First-principles data

crystal	space group	theory	remark	result
BaSb₂B₂O₇	R32, rhombohedral	PBEsol	without LO-TO splitting	highest Γ-point phonon frequency 996 cm-1
SnAu₂MgCa	I4̄m2, tetragonal	HSE06	-	compression modulus 65 GPa
Y3AlHf2N4	Cm	rVV10	-	formation enthalpy -1.26 eV per atom
Hf4O2AsTe	P-6m2	BEEF-vdW	-	density of electronic states g(E) within roughly 0.2 eV on either side of the Fermi level 0.601 states/eV per atom